First-principles data

* the reaction AlH3(N(CH3)3)* → AlH2(N(CH3)3)* + H* on Al-terminated θ-CuAl2(001) precovered with 2.2 Me-amd per nm², 1.83 nm² cell, Me-amd: N,N'-dimethylacetamidinate: rev-vdW-DF2 (remark: the layer has a lower arrangement that the search missed; the layer rearranges into a higher form than its reference, and a lower one may exist) Al-H bond length in the transition state (breaking bond) 2.80 Å, magnitude of the imaginary frequency at the transition state in the rigid-slab approximation 317 cm-1, net charge on the adsorbate at the saddle point (Bader partitioning) -1.18 e, change in forward activation energy on including zero-point energy -0.09 eV